Simulation summary

KO$_3$Pa (No. 221) by an independent-particle absorption spectrum (r2SCAN, shifted to HSE06's gap) → electronic permittivity by independent particles 3.65, Abbe number 37.5, spread of the onset of absorption between polarisations 0.00 eV, absorption coefficient at 240 nm 0.00 per μm, calculated height of the onset of absorption above the band gap 0.80 eV
ScCl$_3$ (scandium chloride) (No. 148) by r2SCAN+rVV10 with independent particles and HSE06's gap → electronic permittivity by independent particles 3.39, Abbe number 28.8, spread of the onset of absorption between polarisations 0.00 eV, absorption coefficient at 589 nm 0.00 per μm
CaLi$_2$Te$_2$ (No. 164) by an independent-particle absorption spectrum (r2SCAN, shifted to HSE06's gap) → electronic permittivity by independent particles 5.33, Abbe number 12.1, spread of the onset of absorption between polarisations 0.00 eV, calculated height of the onset of absorption above the band gap 0.76 eV
BaS$_5$Sn$_2$ (No. 56) by r2SCAN+rVV10 with independent particles and HSE06's gap → electronic permittivity by independent particles 6.30, spread of the onset of absorption between polarisations 0.19 eV, limiting solar efficiency of a film 500 nm thick 8.1 %, absorption coefficient at 589 nm 0.00 per μm
F$_8$Hg$_3$O$_2$Ta$_2$ (No. 2) by r2SCAN+rVV10 with independent particles and HSE06's gap → electronic permittivity by independent particles 4.56, spread of the onset of absorption between polarisations 1.77 eV, limiting solar efficiency of a film 500 nm thick 17.4 %, absorption coefficient at 589 nm 0.00 per μm
Ca$_2$GeMg$_2$Si (No. 99) by r2SCAN with independent particles and G0W0's gap → electronic permittivity by independent particles 14.21, spread of the onset of absorption between polarisations 0.78 eV
Cs2RbAg3As2 (R-3m) by r2SCAN+rVV10 with independent particles and r2SCAN+rVV10's gap → electronic permittivity by independent particles 7.48, spread of the onset of absorption between polarisations 0.18 eV
Na$_2$S$_2$Zn (No. 72) by r2SCAN+rVV10 with independent particles and HSE06's gap → electronic permittivity by independent particles 4.18, Abbe number 18.9, spread of the onset of absorption between polarisations 0.13 eV, limiting solar efficiency of a film 500 nm thick 0.6 %, absorption coefficient at 589 nm 0.00 per μm
Li$_4$Mg$_2$N$_2$O (No. 164), gap: HSE06, wavelength: 589, thickness: 500 by r2SCAN with independent particles and HSE06's gap → electronic permittivity by independent particles 3.71
AsGaOSr (No. 186) by r2SCAN with independent particles and r2SCAN's gap → electronic permittivity by independent particles 7.25, spread of the onset of absorption between polarisations 1.39 eV
GaHSnSr (No. 156) by r2SCAN with independent particles and G0W0's gap → electronic permittivity by independent particles 12.68
LiTcO2F4 (P-421m) by r2SCAN+rVV10 with independent particles and HSE06's gap → electronic permittivity by independent particles 3.68, Abbe number 19.7, spread of the onset of absorption between polarisations 0.00 eV, absorption coefficient at 589 nm 0.00 per μm